Simulation summary

[r2SCAN+rVV10 with HSE06 band edges] SbAs3Se6 (space group P2_1/m, #11), point defect Se_{i}: zero phonon line (hole capture at charge -2) = 0.48 eV, relaxation energy (hole capture at charge -2) = 0.27 eV, mean phonon energy (hole capture at charge -2) = 14 meV, lower bound on the Huang Rhys factor (hole capture at charge -2) = 19.5, classical barrier to nonradiative capture (hole capture at charge -2) = 0.04 eV
[hybrid DFT (HSE06)] baddeleyite-type HfO2, (Ti_{Hf}–Ca_{Hf}) defect complex (remark: the host may rearrange around Ca_Hf–Ti_Hf(0); the host may rearrange around Ca_Hf(0)): binding energy (positive if they attract) (Ca_Hf(0) + Ti_Hf(0) → Ca_Hf–Ti_Hf(0)) = 0.45 eV
[DFT (r2SCAN)] zircon-type ZrSiO4, (H_{i}–La_{Zr}) defect complex: metastable transition level above valence band (0/-1) = 5.22 eV, metastable transition level above valence band (-1/-2) = 2.98 eV
[r2SCAN with HSE06 band edges] K2ZrGe2O7 (space group C2/c), Sb on Ge's site (remark: further charges may be stable): transition level above valence band (+1/-1) = 3.70 eV, transition level below conduction band (+1/-1) = 2.24 eV